DFT results

At the r²SCAN level, Mo1 O7 Se1 Zn2 (space group P2_1, No. 4) (evaluated at temperature T = 300 K) shows a 100 × F_cubic/F_harmonic at classical thermal displacements of 15, a Γ_4ph as a percentage of Γ_total for heat-carrying phonons of 23 and a coherence contribution to lattice thermal conductivity in percent of 32.

At the r2SCAN+rVV10 level, Cl1 In1 K6 Te4 (space group P6_3mc, No. 186) (evaluated at temperature T = 300 K) shows a 100 × F_cubic/F_harmonic at classical thermal displacements of 27, a Γ_4ph as a percentage of Γ_total for heat-carrying phonons of 16 and a coherence contribution to lattice thermal conductivity in percent of 35.

At the r²SCAN level, ZnMnAlS4 (space group Imma) (at 300 K) shows a 100 × F_cubic/F_harmonic at classical thermal displacements of 19, a Γ_4ph as a percentage of Γ_total for heat-carrying phonons of 5 and a coherence contribution to lattice thermal conductivity in percent of 5.

According to r²SCAN, Sr3GdRhO6 (space group R-3c) (at 600 K) has a 100 × F_cubic/F_harmonic at classical thermal displacements of 21, a Γ_4ph as a percentage of Γ_total for heat-carrying phonons of 9 and a coherence contribution to lattice thermal conductivity in percent of 20.

According to r²SCAN, Au2 Ba5 O8 (space group I4/mmm, No. 139) (evaluated at temperature T = 600 K) has a 100 × F_cubic/F_harmonic at classical thermal displacements of 26, a Γ_4ph as a percentage of Γ_total for heat-carrying phonons of 23 and a coherence contribution to lattice thermal conductivity in percent of 31.

According to r2SCAN+rVV10, shcherbinaite (V2O5) (evaluated at temperature T = 600 K) has a 100 × F_cubic/F_harmonic at classical thermal displacements of 22, a Γ_4ph as a percentage of Γ_total for heat-carrying phonons of 22 and a coherence contribution to lattice thermal conductivity in percent of 17.

According to r2SCAN+U, Fe4 Ni1 O8 Zn1 (space group R3m, No. 160) (evaluated at temperature T = 600 K) has a 100 × F_cubic/F_harmonic at classical thermal displacements of 25, a Γ_4ph as a percentage of Γ_total for heat-carrying phonons of 11 and a coherence contribution to lattice thermal conductivity in percent of 24.

According to r²SCAN, Cu1 Se3 Sn1 Y1 (space group P2_1/m, No. 11) (evaluated at temperature T = 300 K) has a 100 × F_cubic/F_harmonic at classical thermal displacements of 25, a Γ_4ph as a percentage of Γ_total for heat-carrying phonons of 10 and a coherence contribution to lattice thermal conductivity in percent of 14.

At the r2SCAN+U level, AlVO3 (space group P21/m) (at 600 K) shows a 100 × F_cubic/F_harmonic at classical thermal displacements of 19, a Γ_4ph as a percentage of Γ_total for heat-carrying phonons of 5 and a coherence contribution to lattice thermal conductivity in percent of 6.

At the r2SCAN+rVV10 level, Bi1 Ca2 O1 Sb1 Sr2 (space group I4mm, No. 107) (evaluated at temperature T = 300 K) shows a 100 × F_cubic/F_harmonic at classical thermal displacements of 16, a Γ_4ph as a percentage of Γ_total for heat-carrying phonons of 12 and a coherence contribution to lattice thermal conductivity in percent of 3.

At the r2SCAN+rVV10 level, H1 O3 P1 Sn1 (space group Cc, No. 9) (evaluated at temperature T = 300 K) shows a 100 × F_cubic/F_harmonic at classical thermal displacements of 15, a Γ_4ph as a percentage of Γ_total for heat-carrying phonons of 21 and a coherence contribution to lattice thermal conductivity in percent of 10.

At the r²SCAN level, Ag1 C4 O12 Zn3 (space group C2, No. 5) (evaluated at temperature T = 600 K) shows a 100 × F_cubic/F_harmonic at classical thermal displacements of 19, a Γ_4ph as a percentage of Γ_total for heat-carrying phonons of 21 and a coherence contribution to lattice thermal conductivity in percent of 44.

At the r²SCAN level, Ga2 S4 Zn1 (space group P-42m, No. 111) (evaluated at temperature T = 600 K) shows a 100 × F_cubic/F_harmonic at classical thermal displacements of 25, a Γ_4ph as a percentage of Γ_total for heat-carrying phonons of 14 and a coherence contribution to lattice thermal conductivity in percent of 2.

According to r2SCAN+U, MgV4O9 (space group P4/n) (at 300 K) has a 100 × F_cubic/F_harmonic at classical thermal displacements of 16, a Γ_4ph as a percentage of Γ_total for heat-carrying phonons of 18 and a coherence contribution to lattice thermal conductivity in percent of 37.

At the r2SCAN+U level, Ca2 O6 Sn1 V1 (space group P2_1/c, No. 14) (evaluated at temperature T = 300 K) shows a 100 × F_cubic/F_harmonic at classical thermal displacements of 16, a Γ_4ph as a percentage of Γ_total for heat-carrying phonons of 4 and a coherence contribution to lattice thermal conductivity in percent of 10.

According to r2SCAN+rVV10, Ag1 Ba1 Se1 Te2 Y1 (space group Cmcm, No. 63) (evaluated at temperature T = 300 K) has a 100 × F_cubic/F_harmonic at classical thermal displacements of 21, a Γ_4ph as a percentage of Γ_total for heat-carrying phonons of 9 and a coherence contribution to lattice thermal conductivity in percent of 7.

According to r2SCAN+U, Mn1 O6 Sr2 Ti1 (space group P4/mmm, No. 123) (evaluated at temperature T = 600 K) has a 100 × F_cubic/F_harmonic at classical thermal displacements of 19, a Γ_4ph as a percentage of Γ_total for heat-carrying phonons of 20 and a coherence contribution to lattice thermal conductivity in percent of 24.

At the r²SCAN level, KV3O8 (space group P21/m) (at 300 K) shows a 100 × F_cubic/F_harmonic at classical thermal displacements of 15, a Γ_4ph as a percentage of Γ_total for heat-carrying phonons of 12 and a coherence contribution to lattice thermal conductivity in percent of 23.

At the r2SCAN+U level, rhombohedral Fe3B7O13Cl (evaluated at temperature T = 600 K) shows a 100 × F_cubic/F_harmonic at classical thermal displacements of 15, a Γ_4ph as a percentage of Γ_total for heat-carrying phonons of 7 and a coherence contribution to lattice thermal conductivity in percent of 21.

At the r²SCAN level, N1 P1 Sr2 Zn1 (space group P2_1/m, No. 11) (evaluated at temperature T = 300 K) shows a 100 × F_cubic/F_harmonic at classical thermal displacements of 19, a Γ_4ph as a percentage of Γ_total for heat-carrying phonons of 6 and a coherence contribution to lattice thermal conductivity in percent of 3.

At the r²SCAN level, C7 Y4 (space group P2_1/c, No. 14) (evaluated at temperature T = 600 K) shows a 100 × F_cubic/F_harmonic at classical thermal displacements of 22, a Γ_4ph as a percentage of Γ_total for heat-carrying phonons of 12 and a coherence contribution to lattice thermal conductivity in percent of 12.

According to r2SCAN+U, Co1 La2 O6 Ti1 (space group P2_1/c, No. 14) (evaluated at temperature T = 600 K) has a 100 × F_cubic/F_harmonic at classical thermal displacements of 20, a Γ_4ph as a percentage of Γ_total for heat-carrying phonons of 9 and a coherence contribution to lattice thermal conductivity in percent of 30.

At the r²SCAN level, Ge1 Mg1 Na2 O4 (space group Pc, No. 7) (evaluated at temperature T = 300 K) shows a 100 × F_cubic/F_harmonic at classical thermal displacements of 17, a Γ_4ph as a percentage of Γ_total for heat-carrying phonons of 8 and a coherence contribution to lattice thermal conductivity in percent of 6.

At the r²SCAN level, Ir3 Si1 (space group I4/mcm, No. 140) (evaluated at temperature T = 600 K) shows a 100 × F_cubic/F_harmonic at classical thermal displacements of 19, a Γ_4ph as a percentage of Γ_total for heat-carrying phonons of 27 and a coherence contribution to lattice thermal conductivity in percent of 11.